Simulation summary

With r2SCAN+rVV10, we obtain for Zn_2 supported on non-terminated Si(100) with a p(2×2) buckled-dimer structure (lowest flat-lying form) a minimum Zn-Zn interatomic distance in the cluster of 2.41 Å, a minimum distance to surface Si atoms of 2.43 Å, an overall charge state of the cluster from Bader charge analysis of 0.44 e, a total Hirshfeld spin moment of the cluster of 0.0 μB and a cluster adhesion energy referenced to the unrelaxed gas-phase cluster in its supported shape (positive means bound) of 3.53 eV.